Computed values

ordered AlAs0.5Sb0.5 (No. 115), point defect Te_As, 1 in every 8 substituted by r²SCAN (remark: doubtful: it includes the strain energy of another functional's geometry) -> substitution energy 1.2 eV
YSc3AlN5 (No. 8), point defect O_N (next to 4 Sc and 2 Y), 1 in every 15 substituted by GGA-PBEsol -> substitution energy -3.2 eV